DFT results

According to DFT (PBEsol), a neutral missing Al atom (site 3 of 3) in ordered Ga₀.₅Al₀.₅P [P3m1, No. 156] (supercell size: 36 atoms) (remark: doubtful) has a cell spin magnetic moment of 0.974 μ_B.
At the DFT (PBE) level, a neutral Si vacancy (site 2 of 2) in ZrSnHf2Si4O16 [Immm] (24-atom cell) shows a cell spin magnetic moment of 3.995 μ_B and a maximum atom-resolved spin moment of 0.840 μ_B.
At the DFT-LDA level, Ge replacing Al in AlBNP [P3m1, No. 156] (on 1 of 9 sublattice sites) (remark: doubtful) shows a cell spin magnetic moment of 0.000 μ_B and a maximum atom-resolved spin moment of 0.000 μ_B.
At the revTPSS level, P substituting for Si (site 5 of 9) in Ge5Si9 [Imm2] (5.56% P) (remark: doubtful) shows a cell spin magnetic moment of 0.063 μ_B and a maximum atom-resolved spin moment of 0.005 μ_B.
According to r2SCAN meta-GGA, F replacing O in alpha-quartz SiO₂ (on 1 of 18 sublattice sites) has a cell spin magnetic moment of 1 μ_B and a maximum atom-resolved spin moment of 0.287 μ_B.
At the r2SCAN meta-GGA level, N replacing Ge in ordered Si₀.₅Ge₀.₅ [P6̄m2, No. 187] (doped at 1 in 18, biaxially strained by +0.8% in the (0001) plane) (remark: doubtful) shows a cell spin magnetic moment of 0.995 μ_B.
According to DFT (PBE), Hf replacing Ta in NbTaLi₂O₆ [R3, No. 146] (on 1 of 4 sublattice sites) has a cell spin magnetic moment of 0.999 μ_B and a maximum atom-resolved spin moment of 0.108 μ_B.
At the DFT (PBEsol) level, Ni replacing Cu in chalcopyrite GaCuSe₂ (on 1 of 8 sublattice sites) shows a cell spin magnetic moment of 0.968 μ_B and a maximum atom-resolved spin moment of 0.596 μ_B.
According to HSE06 hybrid DFT, Bi replacing Se (next to 4 Zn) in Zn₃Cd₂Se₃Te₂ [Cm, No. 8] (on 1 of 9 sublattice sites) (remark: doubtful) has a cell spin magnetic moment of 0.999 μ_B.
According to DFT (PBE), Hf substituting for Bi in Ba2BiTaO6 [R-3] (1 in 4) (remark: doubtful) has a cell spin magnetic moment of 1 μ_B and a maximum atom-resolved spin moment of 0.168 μ_B.
At the DFT (PBEsol) level, Sb substituting for Ti in SrCaTi2O6 [I-42m] (1 in 8) (remark: doubtful: the moment doesn't fit the electron count, so bands are partly filled on this k-mesh) shows a cell spin magnetic moment of 0.505 μ_B and a maximum atom-resolved spin moment of 0.111 μ_B.
According to DFT (PBEsol), Sn replacing P in PbTlPS₄ [Pnma, No. 62] (on 1 of 4 sublattice sites) (remark: doubtful) has a cell spin magnetic moment of 0.334 μ_B and a maximum atom-resolved spin moment of 0.072 μ_B.